Calculated properties

According to r2SCAN+rVV10, the ligand transfer O* + Hhfac → O-H* + hfac*, which hands hfac to a top Zn atom (originally bonded to 3 O) on bare wurtzite ZnO(10-10) (1.34 nm² cell) (remark: the saddle covers only a later part of the step; the saddle may be that of another motion) has a Bader charge of the reacting Zn atom at the transition state of 1.36 e and a Bader charge of the reacting H atom at the transition state of 0.60 e.